DFT results

When Sn3GeSi2N8 in Pm (-1% uniaxial strain along [001]) is calculated with GGA-PBE, the length of lattice vector a is 8.241 angstrom, the lattice constant b is 3.205 angstrom, the c-axis lattice parameter is 8.260 angstrom, the crystal density is 5.138 g/cc, the average nearest-neighbor distance is 1.854 angstrom and the smallest first-neighbour distance of germanium is 1.829 angstrom. When α-MnS (-2.4% biaxial strain in the (001) plane) is calculated with revPBE (remark: not the ground state), the magnetic moment is 2.21 μB/atom. When ruthenium tungsten nitride (RuWN₂) in #166 is calculated with AM05, the near-Fermi-level density of states (DOS, window half-width ≈ 0.2 eV) is 0.587 states/eV per atom and the average vF is 5.503 10⁵ m/s. When AlSc2InN4 in I4/mmm is calculated with GGA-PBEsol (remark: doubtful), the directionally averaged hole effective mass (harmonic mean) is 0.478 m_0.